DFT results

Calculations on BaBiCl₅ILi [P1, No. 1] with GGA-PBEsol yield a mean nearest-neighbour (NN) distance of iodine for a coordination number of 3 of 3.301 Å.